Simulation summary

1. amorphous InGaZnO4 of low density (5.53 g/cm³), O atom (bonded to 3 In and 1 Zn; 3.25 Å from the defect) at an O vacancy holding two H (charge +2; as one H on metal and a hydroxyl; the missing O was bonded to 3 In and 1 Ga; nearest metals Ga at 1.9 Å, In at 2.3 Å, In at 2.4 Å, In at 2.6 Å and In at 3.5 Å): HSE06 on r2SCAN geometries (remark: such values missed their lab check; a learned potential made the glass; includes a lasting rearrangement of the glass) C_Q (e²qQ/h) of ¹⁷O -1.70 MHz